First-principles data

When Ta on Hf's site next to interstitial H in HfO2 (space group Pca21) (charge -1, C1 symmetry, local vibrational mode: the highest of 3, mainly a stretch of Ta-H) is calculated with PBEsol at r2SCAN's lattice, the harmonic frequency is 1634 1/cm.
When a surface N atom (bonded to Si, and to Ta of the adsorbate; accepting an H bond from N; level with the adsorbate-free surface's top heavy atom) beside the adsorbed product of the step N-H* + TaCl5 → N-TaCl4* + HCl on β-Si3N4(0001) with 6.0 NH2 and 6.0 NH per nm² (coverage 0.67 per nm²) is calculated with r2SCAN on r2SCAN+rVV10 geometries (remark: the product may have lower forms), the N Bader charge (ground state) is -1.62 e and the final-state Bader charge of N, including the core-hole charge is -1.33 e.
When cleavage on the (10-10) plane of yttrium (Y) (space group P6$_{3}$/mmc) is calculated with r2SCAN (remark: this method missed its lab check; a lower, probably false magnetic state was set aside; leaves out plastic flow and lattice trapping), the minimum Griffith mode-I fracture toughness over crack-front directions is 0.372 MPa m^0.5 and the Griffith fracture toughness K_Ic (max. over crack front orientations) is 0.375 MPa m^0.5.
We ran r2SCAN on the H–H complex (H$_{i}$–H$_{i}$) in 3C-silicon carbide (3C polytype, charge 0, Cs symmetry, local vibrational mode: the 2nd highest of 5, mainly a stretch of Si-H) and found that its fraction of the mode's kinetic energy on the defect H atom nearest to Si is 0.97, its kinetic energy distribution (KED) fraction for one silicon atom 1.47 Å from the defect's hydrogen is 0.02 and its displacement angle θ from ⟨111⟩ (defect H nearest Si) is 0 degrees.
When hydroxylated α-Al2O3(1-102), with 4.1 terminal OH and 4.1 bridging OH per nm², after adsorbing 1.6 HF per nm² (in-plane supercell area: 1.22 nm2) is calculated with r2SCAN+rVV10 (remark: from a provisional projection; the starting surface has a lower form), the ICOHP(F-Al), mean for added F bonded to 1 Al is -6.55 eV and the average F–Al ICOBI of added F atoms coordinated to 1 Al is 0.47.
We ran HSE06-D3(BJ)//r2SCAN+rVV10 on a neutral As atom on Si's site in clean Si(001)-2×1, strained by −1.5% in its plane (computational cell spanning 2.29 nm^2) (remark: r2SCAN+rVV10 missed its lab check; a carrier lies partly on the slab's underside; its electronic state is in doubt; may include the trapping of the dopant's carrier) and found that its segregation energy from the ninth atomic layer to the top atomic layer (negative if favourable) is -1.37 eV, its ΔE$_{seg}$, 9th-to-2nd-layer, negative = favorable is -0.39 eV, its E$_{seg}$ from layer 9 to layer 3 between dimer rows, negative if favourable is -0.09 eV, its segregation energy L9 → L3 (under a dimer row), negative if segregation is favoured is -0.34 eV, its segregation energy from the ninth atomic layer to the fourth atomic layer (between the dimer rows), negative if favorable is -0.13 eV and its fourth-layer under-dimer-row segregation energy relative to the ninth layer, negative if favourable is -0.41 eV.
When gaseous GeH2F (name: fluorogermyl radical) is calculated with binary-encounter-Bethe (BEB) theory on G0W0 levels//ωB97X-D3(BJ) (remark: not checked against measurements), the total ionisation cross section σ$_{ion}$ for 10 eV electrons is 0.0550 Å², the total ionisation cross section σ$_{ion}$ for 12 eV electrons is 0.253 Å², the total ionisation cross section σ$_{ion}$ for 15 eV electrons is 0.689 Å², the total ionisation cross section σ$_{ion}$ for 20 eV electrons is 1.82 Å², the total ionisation cross section σ$_{ion}$ for 30 eV electrons is 3.51 Å² and the total ionisation cross section σ$_{ion}$ for 50 eV electrons is 4.87 Å².
We ran rev-vdW-DF2 on the reaction Al(CH3CH(CH2)CH3)2(CH3O)* → Al(CH3CH(CH2)CH3)(CH3O)* + CH3CH(CH2)CH3* on Al-terminated D023-ZrAl3(110) (remark: this method puts whole depositions too far uphill) and found that its ΔE of reaction with adsorbates at infinite separation is -0.21 eV.
When one impact of a neutral 25 eV Ar atom on Si(111) surface terminated by one H per top-layer Si, after replacement of 7.8 per nm² of the H by F (normal-incidence trajectory, lateral offset 1.72 Å from F (1.6 Å above top) and 1.72 Å from Si (at top), T = 0 K, depths from the top host atom (positive into the slab)) is calculated with r2SCAN molecular dynamics (remark: one trajectory, not a mean), the nearest-neighbor distance of the projectile at t = 1.2 fs is 3.22 Å, the nearest-neighbor distance of the projectile at t = 7.1 fs is 2.69 Å, the nearest-neighbor distance of the projectile at t = 13 fs is 2.25 Å, the nearest-neighbor distance of the projectile at t = 19.1 fs is 1.98 Å, the nearest-neighbor distance of the projectile at t = 25.5 fs is 2.06 Å and the nearest-neighbor distance of the projectile at t = 32.4 fs is 1.93 Å.
When an O atom (bonded to 2 In and 1 Zn; 3.55 Å from the defect) at an O vacancy (charge 0; the missing O was bonded to 2 In and 2 Zn; nearest metals Zn at 1.7 Å, In at 1.8 Å, In at 2.1 Å, Zn at 2.3 Å and Zn at 3.0 Å) in amorphous In-Zn-O with In:Zn = 1:1 is calculated with r2SCAN (remark: not checked against measurements; a learned potential made the glass; with the core hole its sign may differ), the initial-state O 1s core-level binding energy shift relative to the O average in the defect-free film is -0.39 eV and the ΔE$_{B}$(O 1s, initial state) with respect to the same site in the defect-free cell is -0.05 eV.
We ran r2SCAN+rVV10 on rescaled r2SCAN geometries on Ar diffusing interstitially in Ti$_{2}$AlC (space group P6$_{3}$/mmc) (Ar kicks out Al and takes its lattice site en route) (remark: not checked against measurements; one hop wasn't confirmed by a DFT saddle, so a barrier may be higher; a lower path may have been missed) and found that its migration energy E$_{m}$ within the (001) plane excluding ZPE is 0.65 eV and its activation energy for migration in the (001) plane including r2SCAN zero-point energy is 0.63 eV.
We ran r2SCAN on HSE06 geometries on N on O's site next to N on O's site in hexagonal La2O3 (space group P-3m1) (charge +1, spin 1/2, on the O site with 6 La at a mean 2.73 Å and the O site with 4 La at a mean 2.39 Å, about Cs symmetry, nucleus: N with 1 N at 1.36 Å and 3 La at 2.34 to 2.50 Å, part of the defect, 1.36 Å from the atom with the most spin) (remark: this charge is never the stable one; in a test radical the isotropic part was over 25% off the all-electron value) and found that its isotropic part of the nitrogen-14 hyperfine tensor is 18.9 MHz and its ¹⁴N anisotropic hyperfine constant b (A∥ = a + 2b) is 18.3 MHz.
When Re diffusing by the vacancy mechanism in Mo$_{3}$Al (space group Pm$\bar{3}$n) (Mo-substitutional, in a pair with V_Mo, rich limits at Δμ$_{i}$ = 0 or zero vacancy formation energy, whichever is reached first, without other compounds) is calculated with r2SCAN (remark: this method missed its lab check; an upper bound; diffusion in real samples may be far faster), the E$_{a}$ for diffusion, equilibrium c$_{v}$, Mo-rich is 6.77 eV and the E$_{a}$ for diffusion, equilibrium c$_{v}$, Al-rich is 6.43 eV.
We ran r2SCAN on an O atom (bonded to 1 Ga and 2 Zn at 1.82 to 1.96 Å) in amorphous Ga-Zn oxide (Ga:Zn = 1:2) (defect-free, quenched sample 4) (remark: such values missed their lab check; a learned potential made the glass) and found that its ¹⁷O quadrupole coupling C_Q (eQV_zz/h) is 4.85 MHz and its asymmetry parameter η of the electric field gradient tensor is 0.72.
We ran r2SCAN on Ru segregated at the Σ9 (114)[1$\bar{1}$0] symmetric tilt grain boundary in bcc W (most energetically favourable site, 1 impurity atom per 0.85 nm²) and found that its distance from the Ru solute to the nearest W atom is 2.53 Å, its q$_{Bader}$ of the Ru solute is -1.03 e and its atomic volume of the Ru solute (Voronoi) is 15.1 Å3.
When the gas-phase dissociative electron attachment e⁻ + ZrCl3(dmae) → ZrCl2(dmae)⁻ + Cl (dmae: 2-dimethylaminoethoxo) is calculated with ωB97M-V//ωB97X-D3(BJ) (remark: not checked against measurements), the thermochemical threshold at 0 K is 4.38 eV.
We ran DD-RSH-CAM on Hf-site Cu in zircon-type hafnium silicate (remark: less sure for a partly filled d or f shell; this method missed its lab check) and found that its (+1/-2) CTL above the VBM is 2.09 eV, its (+1/-2) CTL below the CBM is 6.80 eV, its (-2/-3) CTL above the VBM is 7.25 eV and its (-2/-3) CTL below the CBM is 1.65 eV.
When P migration by the interstitial mechanism in TaN (space group P-62m) (at rest P takes a site of N and pushes that atom out, at the highest saddle for diffusion along [001], P next to 5 Ta and 5 N, host N displaced off the lattice sites) is calculated with r2SCAN (remark: rough, from a coarse k-mesh), the Ω$_{rel}$ is 21.8 Å3.
We ran HSE06 on r2SCAN geometries on an In atom (bonded to 5 O at 2.09 to 2.38 Å) in In-Ga-Zn oxide (amorphous, 3:2:1 metal atomic ratio) (defect-free, melt-quenched sample 4) (remark: such values missed their lab check, which had only other elements; a learned potential made the glass) and found that its ¹¹⁵In C_Q is 223 MHz.
When a free-standing rutile (P42/mnm) GeO$_{2}$(110) slab with 6 cation layers (2×1 cell, bare, 2 Y on Ge sites and 1 O vacancy per 36 Å² cell, dopants in the outermost cation layer) is calculated with r2SCAN+rVV10 (remark: not checked against measurements; the k-mesh can miss a band edge), the E$_{vac}$ − E$_{VBM}$ at the surface closest to the dopants is 7.58 eV, the IE (face away from the dopants) is 8.18 eV, the electron affinity (E$_{vac}$ − E$_{C}$), near-dopant face is 5.40 eV, the χ (surface far from the dopants) is 5.99 eV and the theoretical energy gap (counting any surface states) is 2.19 eV.
We ran DD-PBE0 on one F atom replacing one O atom in amorphous In-Ga-Zn oxide (In:Ga:Zn atomic ratio 5:1:3) (site: O, original bond lengths: O–Zn 1.91 and 1.98 Å, O–In 2.16 and 2.23 Å) (remark: a learned potential made the glass; not checked against measurements; one site in one model) and found that its Fermi level, counted upwards from the conduction band minimum, at which the ion takes two electrons and parts into a neutral O vacancy and a distant ion (charge +1) is 0.32 eV.
We ran r2SCAN on an O atom (bonded to 4 Ga; 2.47 Å from the defect) at interstitial H (charge -1; as H on metal; nearest metals Ga at 1.7 Å, Ga at 1.8 Å, Ga at 2.7 Å, Ga at 3.2 Å and Ga at 3.2 Å) in amorphous In-Ga oxide (In:Ga = 1:5) (remark: not checked against measurements; a learned potential made the glass; usually not the lowest form at this charge; without the cell's charged background, about 0.2 eV higher per unit of positive charge; with the core hole its sign may differ) and found that its initial-state O 1s core-level binding energy shift relative to the O average in the defect-free film is -0.28 eV and its ΔE$_{B}$(O 1s, initial state) with respect to the same site in the defect-free cell is -0.30 eV.
When Cr on Ta's site in Ta5N6 (space group P63/mcm) (the lowest of the inequivalent sites) is calculated with r2SCAN, the partial charge on chromium from Bader analysis is 1.60 e, the local magnetic moment on Cr is 2.52 Bohr magnetons, the Ω$_{rel}$ is -2.8 Å3 and the nearest Cr–N separation is 2.09 Å.
We ran HSE06 on Al-site Sn in rhombohedral lanthanum aluminate (most stable geometry for each charge state) (remark: rough, as the host's stress is far from linear; it may have changed its form; not checked against measurements) and found that its defect level E(+1/-1) − E$_{v}$, (001) biaxial strain of +2% is 4.806 eV.
We ran RPBE//rev-vdW-DF2 on the reaction SiH3Cl* → SiH3* + Cl* on Si-terminated NiSi2(111) precovered with 1.7 PF3 per nm² (1.15 nm² cell) (remark: an adsorbed state may be short-lived; only an estimate, as no saddle converged) and found that its reverse activation barrier from the separately adsorbed products is 1.66 eV.
When an O atom (bonded to 1 In and 3 Ga; 2.93 Å from the defect) at an O vacancy with one H 3.3 Å away (charge -1; as H on metal; the missing O was bonded to 1 In and 2 Ga; the metals nearest to the vacant site are In at 1.5 Å, Ga at 1.7 Å, Ga at 2.7 Å, Ga at 3.5 Å and In at 3.7 Å) in amorphous In-Ga-O with In:Ga = 1:1 is calculated with r2SCAN (remark: not checked against measurements; a learned potential made the glass; metals trap two of the electrons, and in HSE06 such forms are almost never as stable as charge +1; without the cell's charged background, about 0.2 eV higher per unit of positive charge; with the core hole its sign may differ), the initial-state O 1s core-level binding energy shift relative to the O average in the defect-free film is 0.12 eV and the ΔE$_{B}$(O 1s, initial state) with respect to the same site in the defect-free cell is 0.15 eV.
We ran RPBE//rev-vdW-DF2 on the reaction Al(CH3)* → Al* + CH3* on Al/Rh-terminated RhAl(110) precovered with 5.9 P per nm² (periodic surface cell of 1.01 square nanometres) (remark: this method puts whole depositions too far uphill; the surface itself rearranges) and found that its ΔE of reaction with adsorbates at infinite separation is 0.14 eV.
When Be-site Na in wurtzite beryllium oxide (space group P6$_{3}$mc) (μ$_{i}$ = μ$_{i}$(pure element) for every species) is calculated with HSE06 (remark: a lower state may be missing; not checked against measurements), the energy of defect formation with the Fermi level at the gap centre is 3.81 eV, the most stable charge state with the Fermi level at midgap is -1 e, the E$_{form}$ at the VBM (q = +1) is 6.86 eV, the E$_{form}$ at the VBM (q = 0) is 7.50 eV and the E$_{form}$ at the VBM (q = -1) is 8.60 eV.
When Li on Ga's site next to Ti on Ga's site in β-Ga2O3 (space group C2/m) (charge +2, spin 3/2, on the Ga site with 4 O at a mean 1.84 Å and the Ga site with 6 O at a mean 2.00 Å, about Cs symmetry, nucleus: O with 3 Ga at 1.86 to 1.99 Å, 4.9 Å from the atom with the most spin, mean of 2 alike) is calculated with DD-PBE0 on HSE06 geometries (remark: the ground state is unsure), the ¹⁷O hyperfine coupling (A$_{xx}$ + A$_{yy}$ + A$_{zz}$)/3 is -12.9 MHz, the ¹⁷O anisotropic hfi parameter (A∥ − a)/2 is -8.16 MHz, the oxygen-17 quadrupole coupling constant (QCC) is 3.25 MHz and the local spin population from Voronoi analysis is 0.138 electrons.
When randomly placed I atoms on Ta sites in tantalum (Ta) (space group Im$\bar{3}$m) (c = 6.0/100 per lattice site) is calculated with PBEsol, the g(E$_{F}$), electronic density of states per atom at the Fermi level is 1.1 states/(eV atom).
We ran r2SCAN+rVV10 on a surface O atom (bonded to H and Si, and to Zn of the adsorbate; 0.1 Å above the adsorbate-free surface's top heavy atom) beside the adsorbed product of the step O-ZnCl* + H → O-Zn* + HCl (earlier: ZnCl2 binds at O-H and loses Cl as HCl) on α-cristobalite SiO$_{2}$(101) with 4.9 Q³ silanols/nm² (coverage 0.61 × 10¹⁴ cm⁻²) (remark: the product may have lower forms) and found that its O-H bond distance is 0.96 Å, its O-Si bond distance is 1.66 Å and its O–Zn bond length to the adsorbate is 2.24 Å.
We ran HSE06 on Zn on Ga's site next to a vacancy of P in zinc-blende GaP (space group F-43m) (charge +1, spin 1/2, about C3v symmetry, nucleus: Ga with 4 P at 2.36 to 2.39 Å, 3.68 Å from the atom with the most spin, mean of 6 alike) (remark: this charge is never the stable one) and found that its local spin population from Voronoi analysis is 0.007 electrons, its site-projected net spin of s character (PAW sphere) is 0.002 electrons, its spin-up minus spin-down p occupation in the atom's PAW sphere is 0.003 electrons and its d-orbital spin population in the atom's PAW sphere is 0.001 electrons.